Formula, Case, Method, Remark, Flat-lying to heaped or upright conversion energy [eV]
Zn_6 cluster on a 1T-PtSe2 monolayer, unreacted with the surface, HSE06+D3(BJ)//r2SCAN+rVV10, "the same calculation in r2SCAN+rVV10 missed its lab check; a larger cell may hold a lower, longer shape; the program warned about an electronic state; the flat form isn't level", 0.30
Pd 4-atom cluster supported on TiN(111) with a complete O layer occupying the next layer of N sites, unreacted with the surface, RPBE, the same calculation in r2SCAN+rVV10 missed its lab check; an idealized termination, -1.24